DFT results

Compound; Space group; Method; Plasma frequency [eV]; Rms Fermi velocity [×10⁵ m/s]; Resistivity times mean free path [×10⁻¹⁶ Ω m²]; Lowest plasma frequency [eV]; Highest plasma frequency [eV]; Resistivity times mean free path along best axis [×10⁻¹⁶ Ω m²]
tetragonal SrMg₂IrGa; P4/mmm, no. 123; r²SCAN; 3.21; 5.72; 31.5; 3.10; 3.43; 22.7
orthorhombic Y₇AlS₅; Cmcm, no. 63; r²SCAN; 2.42; 3.10; 28.4; 1.90; 2.76; 21.8
LaRh6Ge4; P-6m2; r²SCAN; 3.15; 4.18; 22.5; 2.92; 3.56; 18.3
hexagonal YIr₃Zn₂; P6/mmm, no. 191; r²SCAN; 4.47; 4.03; 11.2; 3.63; 5.80; 7.57